rhombohedral Pb1 S1 Se1 Sn1 (R3m, #160), at a pressure of 0.5 GPa; r²SCAN; average volume per atom: 27 Å^3/atom
orthorhombic Hg3 Mg1 Se1 Te3 (Pmm2, #25); r²SCAN; average volume per atom: 34 Å^3/atom